[r2SCAN] ScIr2In in Fm-3m, Mg substituting for In, 1 in 8: lattice parameter a = 6.402 angstrom, average nearest-neighbor distance at the 8-coordinate dopant site = 2.738 angstrom, volume change per atom = -0.647 %
[r2SCAN] ilmenite-type MgGeO3, molybdenum substituting for magnesium, 1 out of 8: lattice parameter a = 4.968 angstrom, lattice parameter c = 13.88 angstrom, average nearest-neighbor distance at the 6-coordinate dopant site = 2.146 angstrom, volume change per atom = 2.006 %
[r2SCAN] Cr1 Ir8 in I4/mmm, #139: lattice parameter a = 8.120 angstrom, lattice parameter c = 3.816 angstrom, crystal density = 20.98 g/cc, mean nearest-neighbor separation = 2.654 angstrom, average nearest-neighbor distance around Ir (CN = 12) = 2.709 angstrom
[PBEsol] Co2 Si1 Y5 in Fmmm, #69, hafnium substituting for yttrium (5-fold site), 1 out of 20: lattice parameter a = 10.35 angstrom, b-axis lattice constant = 10.34 angstrom, lattice parameter c = 12.99 angstrom, average nearest-neighbor distance at the 5-coordinate dopant site = 2.801 angstrom, volume change per atom = -1.430 %
[HSE06] La2Zr2O7 in Fd-3m, Mn substituting for Zr, 1 in 8: lattice parameter a = 10.71 angstrom, average nearest-neighbor distance at the 6-coordinate dopant site = 1.942 angstrom, volume change per atom = -1.911 %
[r2SCAN] B2 V3 in P4/mbm, #127, tin substituting for vanadium (12-fold site), 1 out of 18: lattice parameter a = 5.739 angstrom, lattice parameter c = 3.035 angstrom, average nearest-neighbor distance at the 12-coordinate dopant site = 2.590 angstrom, volume change per atom = 2.340 %
[HSE06] Li1 O1 in C2/m, #12, sodium substituting for lithium, 1 out of 24: lattice parameter a = 5.673 angstrom, b-axis lattice constant = 3.513 angstrom, lattice parameter c = 3.907 angstrom, average nearest-neighbor distance at the 5-coordinate dopant site = 2.200 angstrom, volume change per atom = 2.050 %
[r2SCAN+D3(BJ)] ordered Hf0.5Ti0.5S1.5Se0.5 in Cm, #8: lattice parameter a = 13.32 angstrom, b-axis lattice constant = 3.557 angstrom, lattice parameter c = 12.31 angstrom
[HSE06] HfTi2GeO8 in Pm: lattice parameter a = 6.008 angstrom, b-axis lattice constant = 3.793 angstrom, lattice parameter c = 8.959 angstrom
[r2SCAN] Cd1 O1 in Fm-3m, #225: lattice parameter a = 4.724 angstrom; vs measured: a = 4.7 Å
[HSE06] langasite-type Ba3Ga3Si2TaO14, germanium substituting for gallium, 1 out of 6: lattice parameter a = 8.484 angstrom, lattice parameter c = 5.275 angstrom, average nearest-neighbor distance at the 4-coordinate dopant site = 1.895 angstrom, volume change per atom = 0.087 %
[r2SCAN] Mg1 Sc2 Sn1 in P4/mmm, #123: lattice parameter a = 4.532 angstrom, lattice parameter c = 4.322 angstrom
[r2SCAN] Ge4 Pt3 Sr2 Zn1 in C222, #21, silicon substituting for germanium (site 3 of 3), 1 out of 12: lattice parameter a = 6.229 angstrom, b-axis lattice constant = 6.212 angstrom, lattice parameter c = 10.16 angstrom, average nearest-neighbor distance at the 5-coordinate dopant site = 2.455 angstrom, volume change per atom = -0.457 %
[r2SCAN] Ir1 La3 Pt2 in C2/m, #12, zinc substituting for platinum (site 1 of 2), 1 out of 12: lattice parameter a = 13.88 angstrom, b-axis lattice constant = 4.609 angstrom, lattice parameter c = 9.851 angstrom, average nearest-neighbor distance at the 8-coordinate dopant site = 3.027 angstrom, volume change per atom = 0.550 %
[r2SCAN] In1 K1 S1 in Cmcm, #63: lattice parameter a = 3.948 angstrom, b-axis lattice constant = 14.87 angstrom, lattice parameter c = 6.125 angstrom, crystal density = 3.436 g/cc, mean nearest-neighbor separation = 2.770 angstrom, smallest interatomic separation = 2.603 angstrom
[r2SCAN] Cu1 Hf4 Zn3 in P4/mmm, #123: lattice parameter a = 3.256 angstrom, lattice parameter c = 13.14 angstrom
[PBEsol] ordered In0.5Al0.5As in Amm2, #38: lattice parameter a = 15.60 angstrom, b-axis lattice constant = 5.331 angstrom, lattice parameter c = 5.915 angstrom
[HSE06] Hf1 Lu1 O5 Sc1 in Cmc21, #36, vanadium substituting for hafnium, 1 out of 4: lattice parameter a = 3.940 angstrom, b-axis lattice constant = 10.47 angstrom, lattice parameter c = 10.73 angstrom, average nearest-neighbor distance at the 6-coordinate dopant site = 1.993 angstrom, volume change per atom = -2.085 %
[PBEsol] B2 Fe1 Mn2 in P4/mbm, #127: lattice parameter a = 5.362 angstrom, lattice parameter c = 2.934 angstrom, crystal density = 7.373 g/cc, mean nearest-neighbor separation = 2.019 angstrom, smallest interatomic separation = 1.821 angstrom
[r2SCAN] Hf2CrRh in P4/mmm: lattice parameter a = 3.219 angstrom, lattice parameter c = 6.524 angstrom, crystal density = 12.58 g/cc, mean nearest-neighbor separation = 2.794 angstrom, smallest interatomic separation = 2.788 angstrom
[r2SCAN] Cl1 K1 O2 in Cmcm, #63, phosphorus substituting for oxygen, doped with 6.25% phosphorus: lattice parameter a = 6.214 angstrom, b-axis lattice constant = 6.587 angstrom, lattice parameter c = 7.429 angstrom, mean nearest-neighbor distance d_NN of the dopant site = 1.990 angstrom, volume change per atom = 6.485 %
[r2SCAN] Al3 As6 In4 P1 in R3m, #160, titanium substituting for indium (site 1 of 4), 1 out of 12: lattice parameter a = 4.148 angstrom, lattice parameter c = 71.66 angstrom, average nearest-neighbor distance at the 4-coordinate dopant site = 2.502 angstrom, volume change per atom = -0.611 %
[PBEsol] Fe3 Ga1 Si2 in P6/mmm, #191, cobalt substituting for iron, doped with 5.56% cobalt: lattice parameter a = 4.891 angstrom, lattice parameter c = 3.768 angstrom, average nearest-neighbor distance at the 10-coordinate dopant site = 2.406 angstrom, volume change per atom = -0.214 %
[PBEsol] Fe3 Pd3 Pt2 in P-4m2, #115, zinc substituting for platinum (next to 4 Fe and 8 Pd), doped with 25% zinc: lattice parameter a = 3.770 angstrom, lattice parameter c = 7.651 angstrom, average nearest-neighbor distance at the 12-coordinate dopant site = 2.691 angstrom, volume change per atom = -0.829 %
[r2SCAN] Ni2 Ta1 Te3, manganese substituting for nickel (9-fold site) in a sheet, 1 out of 12: lattice parameter a = 3.723 angstrom, b-axis lattice constant = 10.78 angstrom, distance between the outermost atomic planes = 3.914 angstrom, average nearest-neighbor distance at the 9-coordinate dopant site = 2.691 angstrom, ΔA_atom/A_atom = 1.159 %
[PBEsol] ordered HgS0.5Te0.5 in I-42d, #122: lattice parameter a = 6.197 angstrom, lattice parameter c = 12.33 angstrom
[r2SCAN+rVV10] Bi2 Ge1 Te4 in R-3m, #166, niobium substituting for bismuth, 1 out of 8: lattice parameter a = 4.326 angstrom, lattice parameter c = 41.64 angstrom, average nearest-neighbor distance at the 6-coordinate dopant site = 2.908 angstrom, volume change per atom = -1.419 %
[r2SCAN] Cs2CuMnCl6 in I4/mmm: lattice parameter a = 7.211 angstrom, lattice parameter c = 9.935 angstrom, crystal density = 3.838 g/cc, mean nearest-neighbor separation = 2.587 angstrom, smallest interatomic separation = 2.253 angstrom
[r2SCAN] Ba1 In6 Pt4 in P-6m2, #187: lattice parameter a = 7.865 angstrom, lattice parameter c = 4.419 angstrom
[PBEsol] Co2 Fe2 Mn1 Ni7 in P4/mmm, #123, aluminum substituting for cobalt, 1 out of 8: lattice parameter a = 3.486 angstrom, lattice parameter c = 10.58 angstrom, average nearest-neighbor distance at the 12-coordinate dopant site = 2.499 angstrom, volume change per atom = 0.471 %
[r2SCAN] Ca1 O4 W1 in P2/c, #13, strontium substituting for calcium, 1 out of 4: lattice parameter a = 5.216 angstrom, b-axis lattice constant = 5.744 angstrom, lattice parameter c = 5.236 angstrom, average nearest-neighbor distance at the 6-coordinate dopant site = 2.473 angstrom, volume change per atom = 2.427 %
[HSE06] rhombohedral BaBiO3, rhenium substituting for bismuth (site 1 of 2), 1 out of 6: lattice parameter a = 6.249 angstrom, lattice parameter c = 14.81 angstrom, average nearest-neighbor distance at the 6-coordinate dopant site = 1.867 angstrom, volume change per atom = 1.613 %